Computed values

With LDA, we obtain for anion-substituted WZ Al$_{0.75}$Sc$_{0.25}$N ([P] = 8.33% of anions) (zero stress, one Al$_{36}$Sc$_{12}$P$_4$N$_{44}$ special quasirandom structure (SQS)) (remark: the same calculation in r2SCAN+rVV10 missed its lab check) an ε$_∞$,⊥ of 5.78 and a high-frequency dielectric constant parallel to the c axis of 6.32.
With optB88-vdW//rev-vdW-DF2, we obtain for the reaction MoCp(CO)2(NO)(g) + 1/6 (CH3)3CNH2(g) → Mo(s) + 1/6 CH3C(CH2)CH3(g) + 11/8 CH2CHCCH(g) + 3/2 CO2(g) + 7/12 N2(g) (remark: this method missed its lab check, putting depositions too far uphill) an electronic energy of reaction of 1.75 eV, a ΔG$_{rxn}$ (200 °C, each gas at 1 bar) of -0.27 eV, a ΔG$_{rxn}$ (300 °C, each gas at 1 bar) of -0.66 eV and a ΔG$_{rxn}$ (400 °C, each gas at 1 bar) of -1.05 eV.